Simulation summary

transition-state theory with Eckart tunneling on PBE0-D3(BJ)//ωB97X-D3(BJ) run on insertion reaction RhH(CO)4 + GeH2 → Rh(GeH3)(CO)4 in the gas phase (remark: the same calculation in ωB97M-V missed its lab check on rates; a lower saddle may exist; overstated, as the saddle lies below the reactants; may be far slower at low pressure) finished: log10 of the rate constant in cm³ molecule⁻¹ s⁻¹ (100 °C, high-pressure limit) = -9.5, log10 of the rate constant in cm³ molecule⁻¹ s⁻¹ (200 °C, high-pressure limit) = -9.5, log10 of the rate constant in cm³ molecule⁻¹ s⁻¹ (300 °C, high-pressure limit) = -9.5, log10 of the rate constant in cm³ molecule⁻¹ s⁻¹ (400 °C, high-pressure limit) = -9.6
r2SCAN+rVV10 run on low-cristobalite SiO2(101) (NH2 coverage: 4.9 nm⁻²), band of the rock of CH3 bonded to C (mixed with the C-C stretch of CH3 bonded to C; the 2nd highest in wavenumber of 3 such; 3 modes per cell) at the reacting site after the step N-H* + Hf(NEtMe)4 → N-Hf(NEtMe)3* + HNEtMe, cell covering 1.6 square nanometres (remark: one of several forms of this termination; the product may have lower forms) finished: share of the named motion in the band = 37 %
RPBE//r2SCAN+rVV10 run on β-PbF2 (111) surface, ligand transfer F* + SiCl2(CH3)2 → Cl* + SiFCl(CH3)2, which hands Cl to a top Pb atom (originally bonded to 7 F), simulation cell with a 1.35 nm² cross-section parallel to the surface (remark: not checked against measurements; may include a rearrangement of the surface) finished: reaction energy (from the separated reactants to the separated products) = 0.42 eV
r2SCAN+rVV10//rev-vdW-DF2 run on reaction Ni(dmap)2(g) + Al(CH3CH(CH2)CH3)3(g) → NiAl(s) + 2 CH3N(CH3)CH2C(CH3)O(g) + 3 CH3C(CH2)CH3(g) + 5/2 H2(g), dmap: 1-dimethylamino-2-propoxide (remark: this method missed its lab check, putting depositions too far uphill) finished: electronic reaction energy = 2.39 eV, reaction free energy with each gas at 1 bar (200 °C) = -2.72 eV, reaction free energy with each gas at 1 bar (300 °C) = -3.62 eV, reaction free energy with each gas at 1 bar (400 °C) = -4.53 eV
r2SCAN on HSE06 geometries run on diamond cubic Si [Fd-3m], Se on Si's site next to interstitial Ni, charge +1, spin 1/2, about Cs symmetry, nucleus: Si with 4 Si at 2.35 to 2.36 Å, 7.89 Å from the atom with the most spin, mean of 2 alike (remark: probably depends on the cell's size; the isotropic part lacks core polarization) finished: isotropic ²⁹Si hyperfine coupling a = -11.9 MHz, axial ²⁹Si hyperfine coupling b (A∥ = a + 2b) = -0.98 MHz
r2SCAN molecular dynamics run on fluorinated monoclinic HfO2(-111), with 18.3 F per nm², after adding 6.1 HF per nm², one impact of a neutral 50 eV Ar atom, incident along the normal, aimed at a point 0.1 Å from the highest Hf atom, on a line that passes 1.11 Å from F 1.6 Å above the top and 1.72 Å from F 1.2 Å above the top, slab at 0 K, depths below the host's highest atom, negative above it (remark: the total energy wasn't well conserved; one trajectory, not a mean) finished: gain in potential energy (at 346.5 fs) = 14.62 eV
r2SCAN meta-GGA run on tantalum nitride (TaN) [Fm-3m], (111) surface, 17.8 Å slab, cut between atomic planes 1.27 Å apart, with Ta outermost on one side and N on the other, reconstructed in a cell of 3.11 × 5.38 Å, on the side cut with N outermost, for the Ta atom 0.88 Å below the outermost atom (remark: in r2SCAN the structure is unstable, or nearly so, even before it's strained; may depend on the slab's thickness; the slab may have begun to change phase, so it may depend on the thickness; the clean faces are a reconstruction, which may need heat to form; the slab has begun to turn into another phase) finished: Bader charge (the lower of its 2 distinct values) = 2.29 e, Bader charge (the higher of its 2 distinct values) = 2.30 e, shortest Ta-N distance (the lower of its 2 distinct values) = 1.943 Å, shortest Ta-N distance (the higher of its 2 distinct values) = 1.973 Å
DFT (PBEsol) run on a single W adatom on Cu(111) with a quarter monolayer of I (remark: the same calculation in r2SCAN+rVV10 missed its lab check on metal adatoms; a lower site was missed; the adatom is only metastable, as it can enter the surface; the adatom is metastable, as it's lower once it enters or rearranges the surface; functionals disagree on its spin; the added element's arrangement is assumed) finished: adsorption energy from the free atom (negative if bound) = -5.250 eV